Calculated properties

non-crystalline In-Ga oxide of metal composition In:Ga = 2:1, O atom (bonded to 1 In and 2 Ga; 2.95 Å from the defect) at an O vacancy holding two H (charge +2; as one H on metal and a hydroxyl; the missing O was bonded to 1 In and 2 Ga; nearest metals Ga at 1.8 Å, Ga at 2.0 Å, In at 2.6 Å, In at 3.3 Å and In at 3.3 Å)
functional: LAK on r²SCAN geometries
remark: such values missed their lab check; a learned potential made the glass; includes a lasting rearrangement of the glass
¹⁷O quadrupole coupling constant (C_Q): 4.61 MHz

non-crystalline Ga-Zn oxide of metal composition Ga:Zn = 5:1, O atom (bonded to 2 Ga and 1 Zn; 3.98 Å from the defect) at an O vacancy (charge 0; the missing O was bonded to 3 Ga; nearest metals Ga at 1.5 Å, Ga at 1.7 Å, Ga at 2.4 Å, Ga at 3.1 Å and Ga at 3.4 Å)
functional: LAK on r²SCAN geometries
remark: such values missed their lab check; a learned potential made the glass; the sign means little, as η is near 1
¹⁷O quadrupole coupling constant (C_Q): -4.93 MHz

an N vacancy near the interface of pseudomorphic Al0.5Ga0.5N on GaN(0001), 1.5 Å into the Al0.5Ga0.5N from interface 2, the N face, (000-1), of GaN against Al0.5Ga0.5N, at a site bonded to 2 Al + 2 Ga
functional: HISS
remark: one site in one model; the same calculation in HSE06 missed its lab check
thermodynamic charge-state transition energy (+3/+1) from the valence band top of GaN: 0.84 eV
thermodynamic charge-state transition energy (+1/0) from the valence band top of GaN: 3.67 eV
thermodynamic charge-state transition energy (0/-1) from the valence band top of GaN: 3.94 eV

SiH3OCH(CH3)2 on a C54 TiSi2(131) surface terminated by both Si and Ti atoms (indexed with a < b < c)
functional: detailed balance with unit sticking on r²SCAN+rVV10//rev-vdW-DF2
remark: the same calculation in rev-vdW-DF2 missed its lab check on binding energies; some starts fell apart, so it may be short-lived
log10 of the rate constant for desorption in s⁻¹ at 200 °C: -2.9
log10 of the rate constant for desorption in s⁻¹ at 300 °C: 0.7
log10 of the rate constant for desorption in s⁻¹ at 400 °C: 3.3

a-Ga2O3, hydroxyl's O at an O vacancy holding two H (charge +2)
functional: r²SCAN
remark: such values missed their lab check; a learned potential made the glass
mean magnitude of the ¹⁷O quadrupolar coupling constant C_Q over 8 sites: 6.08 MHz
smallest magnitude of C_Q = e²qQ/h for ¹⁷O among 8 sites: 4.71 MHz
largest absolute ¹⁷O quadrupole coupling constant C_Q among 8 sites: 7.91 MHz
site-to-site variation in the absolute ¹⁷O quadrupole coupling constant C_Q (1σ, 8 sites): 1.21 MHz

reaction MoH2Cp2* → MoH2(cyclo[CCHCHCHCH])(Cp)* + H* on Mo(110) precovered with 6.8 O per nm², supercell area of 1.75 nm²
functional: RPBE//rev-vdW-DF2
remark: an adsorbate's ring lies on the surface, and has nearly left its metal
transition-state energy relative to the adsorbed reactant: 1.36 eV

4H-silicon carbide, Ga at the Si position paired with antisite C on the Si sublattice, 4H polytype, charge -1, Cs symmetry, local vibrational mode: the highest of 4, mostly of atoms other than the defect's C, in a phonon gap
functional: PBEsol at r²SCAN's lattice
remark: its lab check passed, but had no case like this
mode frequency (harmonic): 695 cm⁻¹

vanadium aluminum carbide (P63/mmc, No. 194), Pt diffusion via vacancies, on the Al sublattice, in a pair with one Al vacancy
functional: r²SCAN
magnetic moment of Pt at the transition state: 0 μ_B
relaxation volume at the saddle point: 1.7 Å3
closest Pt-Al contact in the saddle-point configuration: 2.42 Å
closest Pt-V contact in the saddle-point configuration: 2.48 Å